{"formula": "vacuum-separated ZrO₂ (1̄11) slab containing 6 cation layers and constructed from the monoclinic structure (space group P21/c)", "case": "bare, defects per 44 Å²: 2 Lu on Zr and 1 V_O, dopant position: cation layer 2 (surface = 1)", "xc": "r2SCAN+rVV10", "remark": "not checked against measurements; includes a move of the O vacancy to the surface", "average effective coordination number (ECN) of lutetium atoms": 6.7, "mean Lu bond distance [angstrom]": 2.230, "avg. Lu partial charge (Bader) [e]": 2.12, "smallest lutetium–lutetium spacing [angstrom]": 3.40, "d_min(Lu–V_O) [angstrom]": 4.72, "bond-vector change averaged over bonds far from the dopants [angstrom]": 0.06}